First-principles data

We ran DFT-r2SCAN on Si: the Si(001) surface with 1 B, 1 Cl and 2 Si added, structure 846e45 and found that its energy relative to the starting structure is -0.80 eV.

We ran PBEsol on HfO2: polar orthorhombic HfO2 with 1 N, 1 Ti and 1 H added, and 1 Hf and 2 O removed, in charge state +2, structure c68c54 and found that its energy relative to the starting structure is -0.69 eV.